First-principles data

r²SCAN+SOC gives Sb on the Sn site (Sb_Sn) (site 3 of 3) in SnSi3 in Pm, no. 6 (1 of 6 replaced) (remark: doubtful: it includes the strain energy of another functional's geometry) a substitution energy of 0.30 eV. mBEEF gives a neutral C interstitial in NiAu3 in P4/mmm (32-atom cell, Au-rich) (remark: doubtful: it includes the strain energy of another functional's geometry) a formation energy of 1.34 eV. r²SCAN-L gives NaAcTe2 in R-3m, no. 166 (remark: doubtful: it includes the strain energy of another functional's geometry) a formation energy of -1.62 eV per atom. SevenNet-l3i5 (machine-learned potential) predicts that LaPdNiGe2 in P4/nmm, no. 129 has a formation energy of -0.82 eV per atom. DFT-r2SCAN predicts that a (100)-oriented surface of BaZn2AlGe in I4mm, no. 107 (11.1 Å thick film) has a mean distance to the nearest neighbour of 2.754 Å, a distance between the film's outermost nuclei of 9.245 Å and a shortest distance between two atoms of 2.530 Å. DFT-HSE06 predicts that Ac4Cu2Ag2O4SeS3 in Fmm2, no. 42 has a mean distance from Ag to its 6 nearest neighbours of 2.748 Å. r²SCAN+rVV10 gives a (001)-oriented surface of Co3Si in Cmcm, no. 63 (10.9 Å thick film) a work function of 4.91 eV. DFT-PBEsol predicts that a (11-20)-oriented surface of PtNiAgAl3 in P3m1, no. 156 (4.3 Å thick film) has a calculated band gap of 0.00 eV. DFT-HSE06 predicts that a (11-20)-oriented surface of Co2BiO6 in P-31m, no. 162 (4.9 Å thick film) (remark: doubtful) has an electron affinity of 6.34 eV. DFT-r2SCAN gives the neutral Y vacancy (V_Y) in YNi4In in F-43m, no. 216 (24 atoms per supercell) a density of states within about 0.4 eV of the Fermi level of 0.841 states/eV per atom. DFT-PBEsol gives a (010)-oriented surface of ScBi3O6 in P2_1/c, no. 14 (9.2 Å thick film) an ionization potential of 5.37 eV. HSE06+D3 gives LaH2I in R-3m, no. 166 a calculated band gap of 3.06 eV. DFT-PBEsol predicts that K2Au4AsPSe8 in P222, no. 16 has a highest zone-centre vibration of the computed cell of 409.8 cm⁻¹, a median energy of the optical transitions of 3.671 eV and an energy of mixing from KAu2PSe4 and KAu2AsSe4 in the I222 structure of 0.115 meV/atom. EAM (force field) gives a (10-10)-oriented surface of AuCu in R-3m, no. 166 (12.2 Å thick film) a surface energy of 1.54 J/m². DFT-HSE06 predicts that Hf3W3C4Si2 in P3m1, no. 156 has a bulk modulus of 237 GPa. DFT-r2SCAN gives the neutral Zr vacancy (V_Zr) (site 1 of 3) in Zr10Ga6C in P-31m, no. 162 (34 atoms per supercell) a mean outward shift of the defect site's first shell of neighbours of -0.064 Å and a largest shift of a host atom of 0.236 Å. DFT (LDA) predicts that Bi on the Cr site (Bi_Cr) (site 2 of 2) in Cr2MoVO6 in R3, no. 146 (1 of 8 replaced) has a density of states within about 0.4 eV of the Fermi level of 0.467 states/eV per atom, a spin polarisation near the Fermi level of -34.25 %, a net spin moment of the cell of 1.831 μB and a largest spin moment on one atom of 2.110 μB. DFT-PBEsol predicts that As on the S site (As_S) (next to 2 Cd and 2 Zn) in CdZn3S2Se2 in Amm2, no. 38 (x_As = 12.5%) (remark: doubtful) has a net spin moment of the cell of 0.317 μB and a largest spin moment on one atom of 0.064 μB. DFT-HSE06 predicts that the (10-10) surface of Nb2CoAl3 in P63/mmc (4.4 Å film) has a work function of 4.12 eV. MACE-MPA-0 (machine-learned potential) gives PtNi12Sb3 in P4/mmm a bulk modulus of 174 GPa. PET-OMat-S (machine-learned potential) gives vanadium on the Nb site in NbSi in P2_13, no. 198 (1 of 16 replaced) a substitution energy of 0.36 eV. rev-vdW-DF2 gives Hf on the Sc site (Hf_Sc) in ScRhCu4 in F-43m, no. 216 (1 of 4 replaced) (remark: doubtful: it includes the strain energy of another functional's geometry) a substitution energy of 0.01 eV. DFT-r2SCAN predicts that Mg on the Al site (Mg_Al) in InGa3Al2N6 in C222, no. 21 (1 of 4 replaced) has a lattice constant a of 4.573 Å, a lattice constant b of 13.72 Å, a lattice constant c of 4.548 Å, a mean distance from the doped site to its 4 nearest neighbours of 2.053 Å and a change in volume per atom of 1.858 %. SOGGA gives the neutral vanadium vacancy (Vac_V) (site 2 of 3) in WV3SeTe7 in R3m, no. 160 (36 atoms per supercell) (remark: doubtful: the cells may differ in a second way, such as a distortion that only some of them made, so their differences needn't come from the stated change) a density of states within about 0.4 eV of the Fermi level of 0.513 states/eV per atom, a spin polarisation near the Fermi level of 5.31 % and a net spin moment of the cell of 6.238 μB. DFT-HSE06 gives the (11-20) surface of RbLi2YCl6 in R-3 (13.0 Å film) a calculated band gap of 6.11 eV. PBEsol+SOC gives a (11-20) slab of gadolinium sesquioxide (ca. 7 Å thick, outermost gadolinium exchanged for gallium) a largest spin moment on one atom of 6.722 μB and a largest orbital moment on one atom, in size of 0.017 μB. DFT-HSE06 predicts that HgZn3Te4 in Pmn2_1, no. 31 has a calculated widest gap near the Fermi level of 1.536 eV and a calculated gap between filled and empty levels of 1.536 eV. rVV10 predicts that vanadium on the Zr site (site 3 of 3) in HfZr3S6Se2 in P2/m, no. 10 (1 of 6 replaced) has a net spin moment of the cell of 1 μB and a largest spin moment on one atom of 1.176 μB. DFT-HSE06 gives Cd2Zn2S3Se in Fmm2, no. 42 a calculated widest gap near the Fermi level of 2.285 eV and a calculated gap between filled and empty levels of 2.285 eV. N12 gives a (001)-oriented surface of MgZnSi2O6 in C2/c, no. 15 (7.4 Å thick film) (remark: doubtful: it includes the strain energy of another functional's geometry) a surface energy of 1.41 J/m². PBEsol+DMFT gives Tl2CrF6 in P-3m1, no. 164 a largest lasting moment of a d shell in the paramagnet of 2.878 μB and a largest instantaneous moment of a d shell of 3.015 μB. DFT-HSE06 gives F on the S site (F_S) in niobium(II) sulfide in P3m1, no. 156 (1 of 18 replaced) a substitution energy of 0.17 eV.